{"compound": "SiI2CH3(ads) → SiICH3(ads) + I(ads) on Si-terminated Mo5Si3(110)", "method": "rev-vdW-DF2", "dTS(Si-I), breaking bond [angstrom]": 2.76, "magnitude of the TS imaginary frequency with the slab atoms held fixed [cm-1]": 9, "q_Bader(ads) at the TS [e]": -0.27, "E_ZPE(TS) − E_ZPE(IS) [eV]": -0.01}